Simulation summary

* GaIn4Ag [I4/mcm, No. 140]: DFT (r2SCAN) bulk modulus B0 50 GPa
* MgCu2Si4O12 [P-1, No. 2]: DFT (r2SCAN) bulk modulus B0 94 GPa
* Ca2SiS4 [Fddd, No. 70]: DFT (r2SCAN) bulk modulus B0 51 GPa
* Al16Co3Y4 [P4/mmm, No. 123]: DFT (r2SCAN) bulk modulus B0 98 GPa
* SnGe2Si [I-42d, No. 122]: DFT (r2SCAN) bulk modulus B0 68 GPa
* Hf4MnN5 [I4/m, No. 87]: DFT (r2SCAN) bulk modulus B0 260 GPa
* ZrY3S6 [R-3, No. 148]: DFT (r2SCAN) bulk modulus B0 71 GPa
* Cu3Na2Ge4O12 [P-1, No. 2]: DFT (r2SCAN) bulk modulus B0 64 GPa
* NbTlO4 [P2/c, No. 13]: DFT (r2SCAN) bulk modulus B0 150 GPa
* Pt8Co [I4/mmm, No. 139]: DFT (r2SCAN) bulk modulus B0 260 GPa
* In2Y2SeS3 [P3m1, No. 156]: r2SCAN+rVV10 bulk modulus B0 46 GPa
* IrCoCa2 [R3m, No. 160]: r2SCAN+rVV10 bulk modulus B0 41 GPa